DFT results

O4 Sn1 Ti1 (Cmmm); PET-OMat-S+D3(BJ) (machine-learned potential); volume 11.5 Å^3/atom
Bi1 Ca2 K2 Sb1 (P4mm); DFT (r2SCAN); volume 40.0 Å^3/atom
Ag1 Ga2 Ge1 (P4/mmm); DFT (PBEsol); lowest optical-branch frequency at the BZ center (negative for an imaginary mode) 27.06 cm^-1
InGa4AlNAs5 (Cm); DFT (r2SCAN); ρ_calc 5.240 g/cm³; mean nearest-neighbor separation 2.300 Å; cell length a 20.25 Å; b-axis length 3.939 Å; c 6.812 Å; lattice angle β of the conventional cell 109.3 deg